Simulation summary

The (10-12) face of Hf2TlC MAX phase was studied in r²SCAN, where its surface energy γ equals 2.04 J m⁻².
Within r²SCAN, the (1 1 0) face of monoclinic FeGe is found to have a surface energy γ of 1.26 J m⁻².